* (10-10) CaTi2MoN4 surface (#194): r2SCAN meta-GGA specific surface energy 1.09 J/m²
* (10-11) KLa2Te3 surface (#194): DFT (PBEsol) specific surface energy 0.51 J/m²
* (010) BaMgH3Br surface (#62): r2SCAN meta-GGA specific surface energy 0.35 J/m²
* Cd2ZnTeSe2 (P3m1), (10-10) surface: r2SCAN+rVV10 specific surface energy 0.62 J/m²
* (11-2) CaSn(PO4)2 surface (#12): r2SCAN meta-GGA specific surface energy 0.82 J/m²
* (001) Zn3H2O2 surface (#115): r2SCAN meta-GGA specific surface energy 0.06 J/m²
* (100) La17GdCu6O36 surface (#12): r2SCAN+U specific surface energy 1.00 J/m²
* Cs3Zn3BiP2 (Cmcm), (110) surface: r2SCAN meta-GGA specific surface energy 0.29 J/m²
* (331) SrZn12 surface (#226): r2SCAN meta-GGA specific surface energy 1.14 J/m²
* Lu2Sc3O7 (Cm), (001) surface: r2SCAN meta-GGA specific surface energy 1.15 J/m²
* (112) MgBeGa surface (#62): r2SCAN meta-GGA specific surface energy 1.03 J/m²
* (10-12) MgHf2N3 surface (#164): r2SCAN meta-GGA specific surface energy 1.49 J/m²
* (110) CuVMoO6 surface (#2): r2SCAN+U+rVV10 specific surface energy 0.74 J/m²
* COS (R3m), (02-21) surface: r2SCAN+rVV10 specific surface energy 0.12 J/m²
* (111) Lu4Cu3Ag surface (#229): r2SCAN meta-GGA specific surface energy 1.41 J/m²
* Bi2O2Te (I4/mmm), (112) surface: r2SCAN+D4 specific surface energy 0.54 J/m²